DFT results

crystal & space group & case & functional & remark & surface energy [J/m²] \\
\hline
Ni3AgAl4 & R3m, #160 & (11-20) facet, 4.1 Å film & EAM (force field) & doubtful: the cells may differ in a second way, such as a distortion that only some of them made, so their differences needn't come from the stated change & 1.33 \\
CuAsSe & Pnma, #62 & (100) facet, 5.8 Å film & r2SCAN meta-GGA & - & 0.38 \\
Y4Al2O & I4/mmm & (100) surface, 4.5 Å film & MACE-MPA-0 (machine-learned potential) & - & 0.88 \\
Cs2Ga3 & I4/mmm & (101) surface, 11.6 Å film & WC & doubtful: it includes the strain energy of another functional's geometry & 0.16 \\
Li4BaBi2 & R-3m & (10-10) surface, 7.0 Å film & DFT (PBEsol) & doubtful: the cells may differ in a second way, such as a distortion that only some of them made, so their differences needn't come from the stated change & 0.72 \\
BeHg5Te6 & Cm, #8 & (010) facet, 13.5 Å film & SevenNet-l3i5+D3(BJ) (machine-learned potential) & - & 0.26 \\
V3W2Mo3 & Immm & (010) surface, 10.9 Å film & PET-OMAD-S (machine-learned potential) & - & 3.04 \\
PdAl4Si & I41/amd, #141 & (110) facet, 6.3 Å film & PET-MAD-S 1.6 (machine-learned potential) & - & 1.19 \\
FePtCu & Imm2, #44 & (110) facet, 8.6 Å film & LDA (VWN) & doubtful: it includes the strain energy of another functional's geometry & 2.12 \\
SrNi2Ga2 & P4/nmm & (100) surface, 6.3 Å film & DFT (PBEsol) & - & 1.11 \\
Ba3Sr4 & I4/mmm, #139 & (101) facet, 9.5 Å film & PET-MAD-S 1.6 (machine-learned potential) & - & 0.37 \\
Ti3Fe4Ga & P4/mmm, #123 & (110) facet, 6.2 Å film & r2SCAN meta-GGA & doubtful: it includes the strain energy of another functional's geometry & 2.13 \\
V2W7 & P-3m1 & (10-10) surface, 3.8 Å film & PET-MAD-S 1.6 (machine-learned potential) & - & 3.58 \\
SrScAgSSe2 & Cmcm, #63 & (110) facet, 7.7 Å film & r²SCAN+D3(BJ)-ATM & - & 0.75 \\
D019 WIr3 & - & (10-11) facet, 9.7 Å film & r2SCAN meta-GGA & - & 3.46 \\
GdFe2B2 & I4/mmm, #139 & (101) facet, 13.4 Å film & SevenNet-0 (machine-learned potential) & - & 1.84 \\
K3F2Br & Immm & (100) surface, 12.8 Å film & rev-vdW-DF2 & doubtful: it includes the strain energy of another functional's geometry & 0.36 \\
MgAs2O6 & P-31m, #162 & (11-20) facet, 7.2 Å film & SCAN+rVV10 & doubtful: it includes the strain energy of another functional's geometry & 1.63 \\
Pd7Ag2 & P-31m, #162 & (10-11) facet, 10.6 Å film & SevenNet-l3i5 (machine-learned potential) & - & 1.32 \\
Ba2IrO4 & I4/mmm, #139 & (001) facet, 13.2 Å film & MACE-MPA-0 (machine-learned potential) & - & 0.43 \\
PtAuAgZn & P4mm & (110) surface, 6.1 Å film & HSE06 hybrid DFT & doubtful: it includes the strain energy of another functional's geometry & 1.20 \\
In3BiTe & P21/m, #11 & (010) facet, 7.1 Å film & PET-MAD-S 1.6 (machine-learned potential) & - & 0.18 \\
La2Mn2CGe2 & C2/m & (010) surface, 6.1 Å film & HSE06 hybrid DFT & doubtful: it includes the strain energy of another functional's geometry & 0.43 \\
Ir2Al8Ge & C2/m, #12 & (010) facet, 7.1 Å film & SevenNet-l3i5 (machine-learned potential) & - & 1.22 \\